Simulation summary

compound & symmetry & theory & HSE06 migration barrier of interstitial Cu along the lowest-energy path [eV] \\
\hline
BiNbO$_{4}$ & Pnna & a search for hops corrected in HSE06 (with a learned potential, which alone relaxed some or all structures) & 0.693 \\